{"compound": "Y3As2P", "space_group": "No. 164", "method": "r2SCAN meta-GGA", "plasma frequency [eV]": 1.73, "rms Fermi velocity [×10⁵ m/s]": 5.93, "resistivity times mean free path [×10⁻¹⁶ Ω m²]": 99.2, "lowest plasma frequency [eV]": 1.72, "highest plasma frequency [eV]": 1.74, "resistivity times mean free path along best axis [×10⁻¹⁶ Ω m²]": 98.5}
{"compound": "RaAu2O4", "space_group": "No. 88", "method": "r2SCAN meta-GGA", "energy of formation [eV per atom]": -1.16}
{"compound": "La2Pd2Si3", "space_group": "No. 63", "method": "r2SCAN meta-GGA", "reflectance (450 nm) [%]": 48, "reflectance (550 nm) [%]": 48, "reflectance (633 nm) [%]": 48, "reflectance (650 nm) [%]": 48}
{"compound": "CuSc6S4", "space_group": "No. 63", "method": "r2SCAN meta-GGA", "mean Bader basin volume (Cu) [Å³]": 32.1, "mean Bader basin volume (Sc) [Å³]": 12.4, "mean Bader basin volume (S) [Å³]": 24.4}
{"compound": "Y2GeSe4", "space_group": "No. 227", "method": "r2SCAN meta-GGA", "r2SCAN gap without the coupling [eV]": 1.33}
{"compound": "BaAg2GeTeSe3", "space_group": "No. 1", "method": "r2SCAN+rVV10", "elastic constant (C45) [GPa]": 1.2, "elastic constant (C46) [GPa]": 1.2, "elastic constant (C56) [GPa]": -4.5}
{"compound": "Rb3Ca2PbF9", "space_group": "No. 164", "method": "r2SCAN shifted to the HSE06 gap", "onset of direct absorption at 1 per μm [eV]": 6.50, "calculated onset above band gap [eV]": 0.09, "onset of direct absorption at 10 per μm [eV]": 6.55, "direct absorption at 589 nm [per μm]": 0.00, "efficiency of an ideal solar cell 0.5 μm thick by direct absorption [%]": 0.0}
{"compound": "LiGaMo2O8", "space_group": "No. 2", "method": "r2SCAN shifted to the HSE06 gap", "refractive index at long wavelengths": 2.00, "electronic permittivity": 4.01, "refractive index at 589 nm": 2.05, "birefringence at long wavelengths": 0.057, "birefringence at 589 nm": 0.062, "Abbe number": 28}